compound & symmetry & method & imaginary part of the interband dielectric function at 0.5 eV & imaginary part of the interband dielectric function at 0.75 eV & imaginary part of the interband dielectric function at 1 eV & imaginary part of the interband dielectric function at 1.25 eV & imaginary part of the interband dielectric function at 1.5 eV & imaginary part of the interband dielectric function at 2 eV \\
\hline
ScMgPdAu & F-43m & DFT (r2SCAN) & 132 & 32 & 10 & 5.0 & 3.4 & 4.7 \\